Computed values

Q: What does HSE06 give for Na on In's site in bixbyite In2O3 (space group Ia-3) (charge -1, spin 1/2, on the In site with 6 O at a mean 2.18 Å, about C1 symmetry, nucleus: In with 6 O at 2.15 to 2.22 Å, 4.54 Å from the atom with the most spin) (remark: this charge is never the stable one; the isotropic part lacks core polarization)?
A: The isotropic part of the ¹¹⁵In hyperfine interaction is -29.9 MHz and the anisotropic ¹¹⁵In hyperfine interaction constant b (A∥ = a + 2b) is 1.18 MHz.